When the reaction NH2* + aniline → NHPh* + NH3 (surface group's replacement) on amorphous Si3N4 with 4.3 NH2 and 4.3 NH per nm² (calculated in a cell of 1.16 square nanometers) is calculated with r2SCAN+rVV10 (remark: not checked against measurements; a lower path may exist; its edge-sharing tetrahedra may be unusually reactive; one patch of a glass that a learned potential made), the activation energy from the adsorbed state is 1.88 eV, the transition state energy ETS referenced to the non-interacting reactants is 0.97 eV, the backward activation energy from the adsorbed product complex is 1.77 eV and the overall energy barrier including desorption (largest rise from any state to a subsequent one) is 1.88 eV. When La on Si's site paired with one Si vacancy in LaSi2 (I41/amd) is calculated with RPBE + transition-state theory with r2SCAN vibrations (remark: the same calculation in r2SCAN missed its lab check on diffusion in compounds), the log10 D_defect (cm²/s) at 300 °C, in-plane (⊥ c) is -22.5. When single K atom on freestanding graphene with a divacancy reconstructed into three pentagons and three heptagons is calculated with RPBE on r2SCAN+rVV10 geometries (remark: not checked against measurements), the penetration barrier through the sheet from the landing site is 11.93 eV. We ran r2SCAN+rVV10//rev-vdW-DF2 on SiBr2Cl(ads) → SiBrCl(ads) + Br(ads) on Si-terminated TaSi2(10-12) (remark: the same calculation in rev-vdW-DF2 missed its lab check) and found that its activation energy (Ea) relative to the adsorbed reactant state is 0.18 eV. When one Cu atom coadsorbed with 0.25 monolayer of C on Ir(111) is calculated with RPBE (remark: the same calculation in r2SCAN+rVV10 missed its lab check on metal adatoms; the added element's arrangement is assumed), the adatom binding energy relative to the free atom (negative = bound) is -3.199 eV. When an F atom (bonded to Al of the surface; accepting an H bond from O) of reacted F2 (split into 2 × F (on Al)) on am-Al2O3 with a surface OH concentration of 7.2 per nm² (adsorbed at an areal density of 0.90/nm²) is calculated with r2SCAN on r2SCAN+rVV10 geometries (remark: one small patch, and a learned potential made the glass; the surface is metastable, as it has a lower form; other products may be lower), the Bader atomic charge q(F) in the electronic ground state is -0.84 e, the QTAIM charge of F in the presence of the core hole, including the hole's charge is 0.00 e and the core-hole-induced increase in the adsorbate's Bader electron count (overestimates CT) is 0.13. We ran ωB97X-D3(BJ) on gaseous Co(O)H2⁺ (triplet, rearranged, cation of: dihydridooxocobalt) and found that its vibrational wavenumber in the harmonic approximation (mode 1 out of 6, lowest first) is 141 1/cm, its vibrational wavenumber in the harmonic approximation (mode 2 out of 6, lowest first) is 409 1/cm, its vibrational wavenumber in the harmonic approximation (mode 3 out of 6, lowest first) is 587 1/cm, its vibrational wavenumber in the harmonic approximation (mode 4 out of 6, lowest first) is 1665 1/cm, its vibrational wavenumber in the harmonic approximation (mode 5 out of 6, lowest first) is 3820 1/cm and its vibrational wavenumber in the harmonic approximation (mode 6 out of 6, lowest first) is 3897 1/cm. When Ru(tmm)(CO)3 adsorbed on Al-terminated RuAl(100) (tmm: trimethylenemethane) is calculated with detailed balance with unit sticking on optB88-vdW//rev-vdW-DF2 (remark: the same calculation in rev-vdW-DF2 missed its lab check on binding energies), the log10 of the rate constant for desorption in s⁻¹ at 200 °C is 0.0, the log10 of the rate constant for desorption in s⁻¹ at 300 °C is 3.1 and the log10 of the rate constant for desorption in s⁻¹ at 400 °C is 5.2. When the gas-phase dissociative electron attachment e⁻ + InMeF(dmp) → InMeF + dmp⁻ (dmp: 3-dimethylaminopropyl) is calculated with PBE0-D3(BJ)//ωB97X-D3(BJ) (remark: not checked against measurements), the 0 K thermochemical limit for the reaction is 3.29 eV. When Cr diffusion in the fcc Au matrix, away from grain boundaries is calculated with r²SCAN (remark: this method missed its lab check), the migration barrier of the Cr_Au–V_Au complex is 0.82 eV. When a Zn atom (bonded to 5 O at 1.98 to 2.17 Å) in a-In–Ga–Zn–O with cation ratio In:Ga:Zn = 5:1:3 (undefected host, quenched structure no. 2) is calculated with HSE06 on r2SCAN geometries (remark: such values missed their lab check; a learned potential made the glass), the ⁶⁷Zn NMR quadrupolar coupling parameter C_Q is 19.2 MHz. When epitaxial Rh strained to the in-plane lattice of Ni(110) is calculated with RPBE (remark: the same calculation in r2SCAN+rVV10 missed its lab check on wetting; the program warned about an electronic state), the ΔE per atom for adding monolayer 3 from unstrained bulk metal is 0.26 eV. We ran PBEsol on 2-atom Pt nanocluster on adsorbate-free beta-Mo2N(001) (unreacted with the surface) (remark: the same calculation in r2SCAN+rVV10 missed its lab check; rests on an intact structure that is metastable against reacting with the surface; the flat form may be barely stable, or a saddle) and found that its energy of the heaped or upright form less the flat-lying form is 1.16 eV. We ran rev-vdW-DF2 on solid Zn(C8H17N2)2 (C8H17N2 has SMILES C=C([N-]N(C)C)C(C)(C)C) (molecular crystal, space group P-1, 2 formula units per primitive cell) and found that its mean distance between bonded zinc and carbon atoms is 2.007 Å, its mean distance between bonded zinc and nitrogen atoms is 2.236 Å, its nearest C–H distance between neighboring molecules is 2.74 Å, its shortest intermolecular H···H distance is 2.25 Å, its nearest N–H distance between neighboring molecules is 2.95 Å and its nearest Zn–C distance between neighboring molecules is 3.84 Å. When the reaction O-H* + WF6 → O-WF5* + HF at a full inhibitor layer of bis(dimethylamino)dimethylsilane (bound by SiMe2(NMe2)2 + H* → SiC4H12N* + C2H7N; 2.1 per nm²) on amorphous SiO2 with 4.1 OH per nm² (1.45 nm² cell, gas at 10 Pa) is calculated with transition-state theory on r2SCAN+rVV10 (remark: not checked against measurements; one patch of a glass that a learned potential made; the slab has a lower form; with estimated vibrations), the log10 of the site-normalized net reaction rate in s⁻¹ at 250 °C, with competing channels neglected is -7.3, the log10 of the site-normalized net reaction rate in s⁻¹ at 400 °C, with competing channels neglected is -6.0 and the log10 of the site-normalized net reaction rate in s⁻¹ at 550 °C, with competing channels neglected is -5.1. When an O atom (bonded to 1 In, 1 Ga and 1 Zn; 2.93 Å from the defect) at interstitial H (charge +1; as a hydroxyl; nearest metals Ga at 2.5 Å, Ga at 2.5 Å, In at 2.7 Å, In at 2.7 Å and In at 3.0 Å) in a-InGaZnO4 cooled at a rate of 3 × 10¹² K/s is calculated with r²SCAN (remark: not checked against measurements; a learned potential made the glass; without the cell's charged background, about 0.2 eV higher per unit of positive charge; with the core hole its sign may differ), the initial-state O 1s core-level binding energy shift relative to the O average in the defect-free film is 0.12 eV and the initial-state oxygen 1s core-electron binding energy minus that of the same atom without the defect is 0.18 eV.